Within MACE-MPA-0 (machine-learned potential), NbSbZr in Pnma is found to have a softest optical mode frequency at q = 0 (negative if unstable) of 62.87 1/cm.
A Sn_Ag (q = 0) center (site 1 of 6) in Ag15InSn4 in P4/mmm (supercell size: 40 atoms) was studied in r2SCAN, where its average outward displacement of the defect's nearest neighbors equals 0.048 angstrom and its maximum host-atom displacement Δr_max equals 0.094 angstrom.
As2LaLi3(10-10) in P-3m1 (18.7 Å thick) was studied in vdW-DF2, where its ionisation energy equals 4.33 eV.
In the lab, GaP0.6As0.4 (alloy, F-43m) shows a smallest direct gap of 2.16 eV (polycrystal, 1e+17 carriers per cm³, 300 K, electroreflectance). The (100) surface of Ga5P3As2 in C2 (8.7 Å film) was studied in HSE06@PBE, where its calculated smallest direct gap equals 1.687 eV.